First-principles data

r2SCAN+D3(BJ) gives a silicon substitutional on oxygen (Si(O)) in LiNbO3-type lithium tantalate (1/24 substitution) a substitution energy of 9.7 eV.
hybrid DFT (HSE06) predicts that an aluminum substitutional on silver (Al(Ag)) in Zr-Ag-Sn compound Zr5AgSn3 [P6_3/mcm] (1/4 substitution) (remark: doubtful: it includes the strain energy of another functional's geometry) has a substitution energy of -1.1 eV.
PET-MAD-S 1.6 (machine-learned potential) gives a niobium substitutional on hafnium (Nb(Hf)) in Hf-Ti-Ag compound HfTiAg2 [P4mm] (1/8 substitution) a substitution energy of 0.5 eV.
SG4 predicts that a copper substitutional on gold (Cu(Au)) in A15 Ta3Au (1/8 substitution) (remark: doubtful: it includes the strain energy of another functional's geometry) has a substitution energy of 0.6 eV.
hybrid DFT (HSE06) gives a mercury substitutional on silver (Hg(Ag)) in silver nitrate [R-3c] (1/6 substitution) (remark: doubtful: it includes the strain energy of another functional's geometry) a substitution energy of 1.0 eV.
DFT (LDA) predicts that an antimony substitutional on tellurium (Sb(Te)) in HfTiSe3Te [P3m1] (1/4 substitution) (remark: doubtful: it includes the strain energy of another functional's geometry) has a substitution energy of 1.1 eV.
DFT (LDA) gives a hafnium substitutional on lead (Hf(Pb)) in lead dioxide [Pnma] (1/8 substitution) (remark: doubtful: it includes the strain energy of another functional's geometry) a substitution energy of -7.8 eV.
r2SCAN+SOC predicts that a tin substitutional on antimony (Sn(Sb)) (site 3 of 3) in Sr2Pd3CuSb4 (strontium palladium copper antimonide) [P-4m2] (1/16 substitution) (remark: doubtful: it includes the strain energy of another functional's geometry) has a substitution energy of 0.5 eV.
DFT (LDA) predicts that Al substituting for Ge (site 2 of 2) in Ge2Sb4S3Te5 [Cm] (1 in 6) (remark: doubtful: it includes the strain energy of another functional's geometry) has a substitution energy of -0.4 eV.
DFT (PBEsol) gives W substituting for Ni in Co3Ni [P63/mmc] (1 in 6) a substitution energy of 0.7 eV.
vdW-DF predicts that a magnesium substitutional on copper (Mg(Cu)) in T′-phase lanthanum cuprate (1/5 substitution) (remark: doubtful: it includes the strain energy of another functional's geometry) has a substitution energy of -3.5 eV.
DFT (PBEsol) predicts that Sb substituting for Ge (site 4 of 12) in SnGe6Si [Cm] (1 in 36) has a substitution energy of 0.8 eV.
PET-MAD-S 1.6 (machine-learned potential) predicts that an arsenic substitutional on selenium (As(Se)) (site 2 of 3) in Tl2GeSe3 [P-1] (1/18 substitution) has a substitution energy of 1.8 eV.
rVV10 predicts that an iron substitutional on molybdenum (Fe(Mo)) in TiMo2TaS8 (titanium molybdenum tantalum sulfide) [P-6m2] (1/6 substitution) has a substitution energy of 2.7 eV.
DFT (LDA) gives a silver substitutional on magnesium (Ag(Mg)) in Ca2MgZn4Ge3 (calcium magnesium zinc germanide) [P-4m2] (1/4 substitution) (remark: doubtful: it includes the strain energy of another functional's geometry) a substitution energy of 0.1 eV.
r2SCAN+rVV10 gives an iron substitutional on germanium (Fe(Ge)) in cristobalite-type germania [P4_12_12] (1/8 substitution) a substitution energy of 2.4 eV.
SCAN+rVV10 gives a titanium substitutional on yttrium (Ti(Y)) in YZrN2 (yttrium zirconium nitride) [P4/mmm] (1/8 substitution) (remark: doubtful: it includes the strain energy of another functional's geometry) a substitution energy of 0.5 eV.
DFT (r2SCAN) predicts that an yttrium substitutional on lanthanum (Y(La)) in Ba2LaRuO6 (barium lanthanum ruthenium oxide) [R-3] (1/4 substitution) (remark: not the ground state) has a substitution energy of -0.8 eV.
rev-vdW-DF2 predicts that a silicon substitutional on tungsten (Si(W)) in W-Al compound WAl12 [Im-3] (1/4 substitution) (remark: doubtful: it includes the strain energy of another functional's geometry) has a substitution energy of 2.2 eV.
OFR2 gives an antimony substitutional on manganese (Sb(Mn)) in G-phase MnAl12 (1/4 substitution) (remark: doubtful: it includes the strain energy of another functional's geometry) a substitution energy of 4.6 eV.
DFT (r2SCAN) gives In substituting for Bi in RbBi2 [Fd-3m] (1 in 16) (remark: doubtful: the k-mesh, or the interpolation on it, may be too coarse) a substitution energy of 0.5 eV.
MACE-MPA-0 (machine-learned potential) predicts that a strontium substitutional on hafnium (Sr(Hf)) (15-fold site) in Hf5Si3 (hafnium silicide) [P-31m] (1/30 substitution) has a substitution energy of 2.6 eV.
BEEF-vdW predicts that Ge substituting for Al in TiMo6Al [Pm-3] (1 in 4) (remark: doubtful: it includes the strain energy of another functional's geometry) has a substitution energy of 0.4 eV.
PET-OMat-S+D3(BJ) (machine-learned potential) predicts that Ga substituting for In in In2Si2O7 [C2/m] (1 in 8) has a substitution energy of -0.1 eV.
r2SCAN+D3(BJ) gives a titanium substitutional on hafnium (Ti(Hf)) (site 1 of 3) in Hf5C4N [C2/m] (1/15 substitution) a substitution energy of 0.6 eV.
r2SCAN-L predicts that a zirconium substitutional on scandium (Zr(Sc)) in Sc-Ru-In compound Sc4Ru3In [P4/mmm] (1/16 substitution) (remark: doubtful: it includes the strain energy of another functional's geometry) has a substitution energy of -0.1 eV.
DFT (PBEsol) predicts that a phosphorus substitutional on selenium (P(Se)) in Ag3AuSe2 (silver gold selenide) [I4_132] (1/8 substitution) has a substitution energy of 0.7 eV.
DFT (LDA) predicts that an aluminum substitutional on tin (Al(Sn)) (site 2 of 3) in Sn3Ge2 (tin germanide) [F222] (1/18 substitution) (remark: doubtful: it includes the strain energy of another functional's geometry) has a substitution energy of 0.1 eV.
SevenNet-0 (machine-learned potential) gives a chlorine substitutional on sulfur (Cl(S)) (site 1 of 3) in Zn2SSe [Pm] (1/6 substitution) a substitution energy of 0.1 eV.
DFT (PBEsol) gives a hafnium substitutional on lanthanum (Hf(La)) in monoclinic lanthanum tantalate [P2_1/c] (1/4 substitution) a substitution energy of 2.0 eV.
DFT (PBEsol) predicts that a chlorine substitutional on fluorine (Cl(F)) in FrRhF6 (francium rhodium fluoride) [R-3] (1/18 substitution) (remark: doubtful: the cell isn't fully relaxed) has a substitution energy of 1.5 eV.
MACE-MPA-0 (machine-learned potential) gives a germanium substitutional on gallium (Ge(Ga)) (site 5 of 7) in Ga7AlTe4Se4 [P3m1] (1/21 substitution) (remark: doubtful: it includes the strain energy of another functional's geometry) a substitution energy of 0.6 eV.